Calculations on K2TiOS2 (C2/c) with r2SCAN meta-GGA yield a volume of 22.7 Å³/atom.

Calculations on K1 Li2 Rb1 S2 (P4mm) with r2SCAN meta-GGA yield a volume of 22.7 Å³/atom.